r²SCAN with spin–orbit coupling run on RbCeMnO4 (Imma) finished: m_orb(Mn) for M ∥ a = -0.017 μ_B
r2SCAN run on NiSiU (No. 62) finished: mean Bader effective charge QB of U = 1.31 e, mean Bader effective charge QB of Ni = -0.66 e, mean Bader effective charge QB of Si = -0.66 e
r²SCAN with HSE06 band edges run on tetragonal perovskite BaO3Ti, chlorine on the oxygen site, 1b (0.5 0.5 0.04), allowed μi giving the lowest defect E_form (remark: further charges may be stable; By its imaginary polar vibration the perfect crystal would distort at 0 K, and these numbers are for the undistorted form) finished: defect formation enthalpy with the Fermi energy at midgap = 0.64 eV
r²SCAN with spin–orbit coupling run on TaCrGaC (P-3m1) finished: magnetic anisotropy constant K = -2.59 MJ/m³, E_MAE = -0.86 meV per magnetic atom
HSE06 with spin–orbit coupling run on C2Na2Pd (No. 164) finished: undoped Seebeck coefficient at 900 K = -553 uV/K
r²SCAN with spin–orbit coupling run on Co2FePt6 (No. 69) finished: μ_orb of Fe (spins ∥ b) = 0.065 μ_B, μ_orb of Co (spins ∥ b) = 0.075 μ_B, Fe orbital magnetic moment (spin quantization axis along c) = 0.063 μ_B, Co orbital magnetic moment (spin quantization axis along c) = 0.027 μ_B
r2SCAN run on Au2Ga3Mg3Rh (No. 189), 197Au Mössbauer spectrum finished: quadrupole splitting (QS) at the Au site = 2.20 mm/s, gold electric field gradient (Vzz) = 20.7 ×10²¹ V/m², η of the EFG at Au = 0.00
r²SCAN with spin–orbit coupling run on Mn2Na3O6Sb (No. 12) finished: orbital magnetic moment of manganese with spins along [0.31 0 1] = 0.002 μ_B, orbital magnetic moment of manganese with spins along [1 0 0.03] = 0.002 μ_B
r2SCAN run on Al4IrNiSr2 (No. 38) finished: magnitude of the Ir quadrupole coupling constant = 444 MHz, highest Ir NQR frequency = 225 MHz
r2SCAN run on B2IrNiSr (No. 119), 193Ir Mössbauer spectrum finished: quadrupole splitting (QS) at the Ir site = 2.97 mm/s, iridium electric field gradient (Vzz) = 19.2 ×10²¹ V/m², η of the EFG at Ir = 0.00
r²SCAN+rVV10 run on As3Cd2Ge2P (No. 5) finished: one-dimensional r.m.s. amplitude of vibration of cadmium atoms at 298 K = 0.124 Å, one-dimensional r.m.s. amplitude of vibration of germanium atoms at 298 K = 0.093 Å, one-dimensional r.m.s. amplitude of vibration of arsenic atoms at 298 K = 0.099 Å, one-dimensional r.m.s. amplitude of vibration of phosphorus atoms at 298 K = 0.098 Å
r²SCAN with spin–orbit coupling run on Co4NiPt (Pmmm) finished: Pt orbital magnetic moment (spin quantization axis along c) = 0.097 μ_B, μ_orb of Pt (spins ∥ b) = 0.093 μ_B
r²SCAN+rVV10 run on 1L-GeSe on a W(100) electrode (remark: the sheet didn't stay whole) finished: interface distance d = 1.375 Å
r²SCAN with spin–orbit coupling run on AlBa2O6Ru (No. 166) finished: Ru orbital magnetic moment (spin quantization axis along c) = -0.009 μ_B, m_orb(Ru) for M ∥ a = -0.013 μ_B
HSE06 run on O6Pt2Y (No. 162) finished: theoretical energy gap = 0.2 eV
r2SCAN run on cubic Sc2O3 (Ia-3), vacancy of O next to a vacancy of O finished: minimum energy found with respect to the nearest pair for charge +4 and defect–defect distance 3.63 Å = 0.12 eV, minimum energy found with respect to the nearest pair for charge +4 and defect–defect distance 5.55 Å = -0.21 eV, minimum energy found with respect to the nearest pair for charge +4 and defect–defect distance 5.95 Å = -0.34 eV
r²SCAN+U run on CrO8VY2 (No. 22) finished: one-dimensional r.m.s. amplitude of vibration of yttrium atoms at 0 K = 0.035 Å, one-dimensional r.m.s. amplitude of vibration of chromium atoms at 0 K = 0.037 Å, one-dimensional r.m.s. amplitude of vibration of vanadium atoms at 0 K = 0.037 Å, one-dimensional r.m.s. amplitude of vibration of oxygen atoms at 0 K = 0.061 Å
r²SCAN+U+rVV10 shifted to the HSE06 gap run on Cl6Cu2NiRb2 (No. 2) finished: energy at which direct absorption first reaches 1 per micrometre = 3.20 eV, theoretical energy difference ΔE (absorption onset minus band gap) = 0.05 eV, energy at which direct absorption first reaches 10 per micrometre = 5.41 eV, coefficient of direct absorption for 589 nm light = 0.00 per μm, η_max of an ideal 0.5 μm thick solar cell (direct transitions only) = 2.8 %
r2SCAN run on FeNiPt (Cc) finished: platinum electric field gradient (Vzz) = 6.11 ×10²¹ V/m², η of the EFG at Pt = 0.18
r²SCAN with HSE06 band edges run on BaNb2O4 (No. 57), chlorine on the oxygen site, Wyckoff position 4d (0.48, 0.65, 0.25), growth conditions most favorable for the defect finished: defect formation energy ΔHD,q (q = +1, EF = EV) = 2.20 eV
r2SCAN run on filled skutterudite CeFe4P12 (No. 204), T = 300 K finished: lattice thermal conductivity = 21 W/(m·K), κ_lat (grain size 100 nm) = 12 W/(m·K), phonon thermal diffusivity Dph = 8.3 mm²/s; vs measured: thermal conductivity = 14 W/(m K) (filled skutterudite, 298 K)
r2SCAN run on CaLaAu4Zn2 (P4/mmm), 197Au Mössbauer spectrum finished: quadrupole splitting (QS) at the Au site = 0.25 mm/s, gold electric field gradient (Vzz) = 2.33 ×10²¹ V/m², η of the EFG at Au = 0.32
r2SCAN run on Ge3IrLa2Ni4 (No. 115) finished: magnitude of the Ir quadrupole coupling constant = 36.9 MHz, highest Ir NQR frequency = 18.5 MHz
r2SCAN run on BaMg3N4Ti (No. 8) finished: effective mass of the hole polaron = 2.6 m0
r²SCAN+U run on La2MgMnO6 (No. 148), T = 300 K finished: phononic part of the thermal conductivity for heat flow along the crystallographic a axis = 2.6 W/(m·K), phonon thermal conductivity along b = 2.6 W/(m·K), lattice part of the thermal conductivity along c = 3.2 W/(m·K)
r2SCAN run on NiSbY4 (No. 11) finished: magnitude of the Sb quadrupole coupling constant = 132 MHz, highest Sb NQR frequency = 39.6 MHz
HSE06 run on Bi6LaO20P4 (No. 2) finished: theoretical Eg (direct) = 1.21 eV, theoretical band gap including spin-orbit coupling = 0.97 eV
DD-RSH-CAM run on O20Sn9Ti (No. 12), hydrogen interstitial (remark: further charges may be stable) finished: donor ionization energy (+/0) = 0.60 eV
r2SCAN run on beta-CN2Sr, T = 300 K finished: frequency below which phonons contribute 50% of κL = 62 cm-1, frequency below which phonons contribute 90% of κL = 131 cm-1
r2SCAN run on BaCu5AuP2 (P4/mmm) finished: magnitude of the Au quadrupole coupling constant = 63.2 MHz, highest Au NQR frequency = 31.6 MHz
r2SCAN run on NaHgCdF6 (Pc) finished: mercury electric field gradient (Vzz) = 9.88 ×10²¹ V/m², η of the EFG at Hg = 0.94
r2SCAN run on Au2PtSr6 (No. 14) finished: platinum electric field gradient (Vzz) = -5.33 ×10²¹ V/m², η of the EFG at Pt = 0.22, gold electric field gradient (Vzz) = -8.11 ×10²¹ V/m², η of the EFG at Au = 0.49, magnitude of the Au quadrupole coupling constant = 107 MHz, highest Au NQR frequency = 55.7 MHz